DFT results

DD-PBE0 on HSE06 geometries predicts that V_{Zn} in indium gallium zinc oxide [P2/m] (Ga and Zn ordered in rows, charge -1, spin 1/2, about Cs symmetry, nucleus: In with 6 O at 2.13 to 2.21 Å, 2.2 Å from the atom with the most spin) (remark: this charge is never the stable one) has a ¹¹⁵In nuclear quadrupole coupling constant of 147 MHz and a net spin within the atom's Voronoi cell of -0.006 electrons. DD-PBE0 on HSE06 geometries predicts that Sc on In's site in bixbyite In2O3 [Ia-3] (charge +1, spin 1/2, on the In site with 6 O at a mean 2.19 Å, about C1 symmetry, nucleus: In with 6 O at 2.14 to 2.35 Å, 2.35 Å from the atom with the most spin, mean of 2 alike) has a ¹¹⁵In nuclear quadrupole coupling constant of 179 MHz and a net spin within the atom's Voronoi cell of -0.002 electrons.